Computed values

We ran DD-PBE0 on HSE06 geometries on a Mg atom occupying a Zn lattice site adjacent to a Cu atom occupying a Zn lattice site in wurtzite zinc monoxide (charge +1, spin 1, about C1 symmetry, nucleus: Cu with 4 O at 1.89 to 1.90 Å, part of the defect and with the most spin) (remark: transition-metal guests' couplings missed their lab check; much of the isotropic part may be the PAW potential's error; the orbital term is left out, and may be large) and found that its isotropic ⁶³Cu hyperfine coupling a is -274 MHz.
We ran DD-PBE0 on HSE06 geometries on a Cu interstitial defect adjacent to a Ba atom occupying a Hf lattice site in m-hafnium(IV) oxide (charge +1, spin 1, about C1 symmetry, nucleus: Cu with 4 O at 1.90 to 1.93 Å and 2 Hf at 2.55 to 2.56 Å, part of the defect and with the most spin) (remark: transition-metal guests' couplings missed their lab check; much of the isotropic part may be the PAW potential's error; the orbital term is left out, and may be large) and found that its isotropic ⁶³Cu hyperfine coupling a is -183 MHz.
When a Cu atom occupying a Hf lattice site in hafnon (hafnium(IV) silicate) (charge 0, spin 3/2, about Cs symmetry, nucleus: Cu with 6 O at 1.98 to 2.18 Å, part of the defect and with the most spin) is calculated with DFT-HSE06 (remark: transition-metal guests' couplings missed their lab check; a lower, rearranged state exists; the ground state is unsure; much of the isotropic part may be the PAW potential's error; the orbital term is left out, and may be large), the isotropic ⁶³Cu hyperfine coupling a is -181 MHz.